α-Al2O3 (R-3c), defect pair of Cl replacing O and Y replacing Al (Cl_O–Y_Al), charge +2, spin 1/2, about C1 symmetry, nucleus: Cl with 3 Al at 2.15 to 2.25 Å and 1 Y at 2.55 Å, part of the defect, 6.12 Å from the atom with the most spin
functional: DD-PBE0 on HSE06 geometries
remark: the isotropic part lacks core polarization
³⁵Cl isotropic hyperfine coupling constant: 0.45 MHz
b(³⁵Cl) (with A∥ = a + 2b): 0.41 MHz